First-principles data

Calculations on Ba$_{2}$CeTcO$_{6}$ [Fm$\bar{3}$m, no. 225] with r²SCAN yield a separation between the lowest conduction band and the next one of the same spin of 0.01 eV, a m$_{h}$ of 1.5 mₑ, a m*$_{DOS}$,h of 2.5 mₑ, a valence-band effective DOS at 300 K of 1e+20 cm⁻³ and a splitting between the top valence band and the next same-spin band of 0.40 eV.
With r²SCAN, we obtain for Li4CaCu3F12 [Im-3] a separation between the lowest conduction band and the next one of the same spin of 0.00 eV, a separation between E$_{c}$↑ and E$_{c}$↓ of 3.31 eV, a m$_{h}$ of 32 mₑ, a m*$_{DOS}$,h of 20 mₑ, a valence-band effective DOS at 300 K of 2.3e+21 cm⁻³ and a splitting between the top valence band and the next same-spin band of 0.00 eV.
Calculations on GdGaO3 [R-3c] with r²SCAN yield a separation between the lowest conduction band and the next one of the same spin of 0.00 eV, a m$_{h}$ of 2.0 mₑ, a m*$_{DOS}$,h of 8.6 mₑ, a valence-band effective DOS at 300 K of 6.4e+20 cm⁻³ and a splitting between the top valence band and the next same-spin band of 0.03 eV.
With r²SCAN, we obtain for rubidium hexafluororuthenate(V) [R$\bar{3}$m, no. 166] a separation between the lowest conduction band and the next one of the same spin of 0.01 eV and a splitting between the top valence band and the next same-spin band of 0.00 eV.
Calculations on Li$_{2}$CeNiO$_{4}$ [I$\bar{4}$m2, no. 119] with r²SCAN+U yield a separation between the lowest conduction band and the next one of the same spin of 0.00 eV, a m$_{h}$ of 1.6 mₑ, a m*$_{DOS}$,h of 1.8 mₑ, a valence-band effective DOS at 300 K of 6.1e+19 cm⁻³ and a splitting between the top valence band and the next same-spin band of 0.46 eV.
With r²SCAN, we obtain for LaGd(PO$_{4}$)$_{2}$ [I$\bar{4}$m2, no. 119] a separation between the lowest conduction band and the next one of the same spin of 0.00 eV, a separation between E$_{c}$↑ and E$_{c}$↓ of 1.31 eV, a m$_{h}$ of 3.4 mₑ, a m*$_{DOS}$,h of 6.5 mₑ, a valence-band effective DOS at 300 K of 4.2e+20 cm⁻³ and a splitting between the top valence band and the next same-spin band of 0.00 eV.
With r²SCAN+U, we obtain for LiSrFeF$_{6}$ [P2$_{1}$/c, no. 14] a separation between the lowest conduction band and the next one of the same spin of 0.00 eV, a m$_{h}$ of 29 mₑ, a m*$_{DOS}$,h of 18 mₑ, a valence-band effective DOS at 300 K of 1.9e+21 cm⁻³ and a splitting between the top valence band and the next same-spin band of 0.00 eV.
With r²SCAN, we obtain for potassium hexafluororuthenate(V) [R$\bar{3}$m, no. 166] a separation between the lowest conduction band and the next one of the same spin of 0.00 eV, a m*$_{DOS}$,h of 49 mₑ, a valence-band effective DOS at 300 K of 8.7e+21 cm⁻³ and a splitting between the top valence band and the next same-spin band of 0.00 eV.
With r²SCAN+U, we obtain for NaCaCeF$_{6}$ [P3, no. 143] a separation between the lowest conduction band and the next one of the same spin of 0.04 eV, a m*$_{DOS}$,h of 46 mₑ and a valence-band effective DOS at 300 K of 7.8e+21 cm⁻³.
Calculations on Rb$_{2}$FeF$_{5}$ [P4/mmm, no. 123] with r²SCAN+U yield a separation between the lowest conduction band and the next one of the same spin of 0.00 eV, a m*$_{DOS}$,h of 30 mₑ, a valence-band effective DOS at 300 K of 4.2e+21 cm⁻³ and a splitting between the top valence band and the next same-spin band of 0.93 eV.
With r²SCAN+U, we obtain for Na2FeF5 [C2/c] a separation between the lowest conduction band and the next one of the same spin of 0.02 eV, a m*$_{DOS}$,h of 30 mₑ, a valence-band effective DOS at 300 K of 4e+21 cm⁻³ and a splitting between the top valence band and the next same-spin band of 0.79 eV.
With r²SCAN, we obtain for Rb2CeNpO6 [Fm-3m] a separation between the lowest conduction band and the next one of the same spin of 0.00 eV, a m*$_{DOS}$,h of 37 mₑ, a valence-band effective DOS at 300 K of 5.5e+21 cm⁻³ and a splitting between the top valence band and the next same-spin band of 0.51 eV.